Calculated properties

Mo(110), with half a layer of O in threefold hollows (2×1), surface Mo atom (bonded to 2 O, H and 10 Mo; 1.1 Å below the adsorbate-free surface's top heavy atom; one of 3 alike) beside reacted trisilylamine (split into H6NSi3 (on Mo and O) and 3 × H (on Mo)), coverage 0.89 per nm² / RPBE ΔSCF on r2SCAN+rVV10 geometries (remark: its lab check passed, but had no case like this; other products may be lower) / Mo 3d5/2 core-level binding energy (CLBE, Fermi-level reference, aligned to one measured peak): 228.26 eV / ΔBE(Mo 3d5/2) vs. the substrate peak: 0.37 eV